crystal, space group, case, theory, remark, result
Cr3Si-type Mo3Si, -, -, DFT (r2SCAN), -, density of states N(E) averaged over approximately E_F ± 0.2 eV 0.469 states/eV per atom
tetragonal Pt2Si, -, external pressure of 2.5 GPa, DFT (LDA), -, density of states N(E) averaged over approximately E_F ± 0.2 eV 0.246 states/eV per atom; mean Fermi velocity ⟨v_F⟩ 10.58 10⁵ m/s
Ge, -, "biaxially strained by +1.5% in the (001) plane, cell otherwise fixed", DFT-PBEsol, doubtful, density of states N(E) averaged over approximately E_F ± 0.2 eV 0.027 states/eV per atom
TiB2, P6/mmm, on the lattice of VB2, DFT-PBE, -, density of states N(E) averaged over approximately E_F ± 0.2 eV 0.099 states/eV per atom
hcp Re, P63/mmc, -, DFT-PBE, -, density of states N(E) averaged over approximately E_F ± 0.2 eV 0.807 states/eV per atom
rock-salt ZrC, -, -, DFT-PBE, -, density of states N(E) averaged over approximately E_F ± 0.2 eV 0.154 states/eV per atom; mean Fermi velocity ⟨v_F⟩ 5.617 10⁵ m/s; Drude plasma energy ħω_p averaged over directions 3.156 eV; direction-averaged resistivity scaling figure of merit (ρ_0λ) 31.59 10⁻¹⁶ Ω m²
211 MAX phase Nb2AlC, -, -, WC, -, density of states N(E) averaged over approximately E_F ± 0.2 eV 0.397 states/eV per atom
TiMoC, I-4m2, -, DFT-PBEsol, -, density of states N(E) averaged over approximately E_F ± 0.2 eV 0.585 states/eV per atom; Voigt–Reuss–Hill shear modulus 103.2 GPa; Young's modulus (Voigt–Reuss–Hill average) 266.4 GPa; elastic modulus C11 471.4 GPa; elastic modulus C12 115.2 GPa; elastic modulus C13 127.6 GPa
sudburyite (PdSb), P6_3/mmc, (0001) plane strained biaxially by +3%, PBE+rVV10L, -, density of states N(E) averaged over approximately E_F ± 0.2 eV 0.533 states/eV per atom; mean Fermi velocity ⟨v_F⟩ 7.277 10⁵ m/s; strain energy per atom 17.95 meV per atom; mean in-plane normal stress in the tension-positive convention 4.414 GPa
RuNi, R-3m, -, DFT-PBE, -, density of states N(E) averaged over approximately E_F ± 0.2 eV 1.387 states/eV per atom; mean Fermi velocity ⟨v_F⟩ 3.563 10⁵ m/s
alpha-ThSi2-type LaSi2, I41/amd, on the lattice of SrSi2, DFT-PBE, -, density of states N(E) averaged over approximately E_F ± 0.2 eV 0.471 states/eV per atom
NbRuSi, F-43m, -, rev-vdW-DF2, -, density of states N(E) averaged over approximately E_F ± 0.2 eV 1.225 states/eV per atom; mean Fermi velocity ⟨v_F⟩ 3.192 10⁵ m/s
TaHfC2, P-3m1, -, DFT-PBE, -, density of states N(E) averaged over approximately E_F ± 0.2 eV 0.283 states/eV per atom; mean Fermi velocity ⟨v_F⟩ 6.074 10⁵ m/s
NaCl-type LaSe, -, -, DFT-PBE, -, density of states N(E) averaged over approximately E_F ± 0.2 eV 0.614 states/eV per atom; mean Fermi velocity ⟨v_F⟩ 6.754 10⁵ m/s
NiAs-type ScTe, P6_3/mmc, -, r²SCAN+rVV10, -, density of states N(E) averaged over approximately E_F ± 0.2 eV 0.691 states/eV per atom; mean Fermi velocity ⟨v_F⟩ 3.516 10⁵ m/s
kotulskite (PdTe), P63/mmc, at 1 GPa, DFT-PBE, -, density of states N(E) averaged over approximately E_F ± 0.2 eV 0.491 states/eV per atom; mean Fermi velocity ⟨v_F⟩ 5.845 10⁵ m/s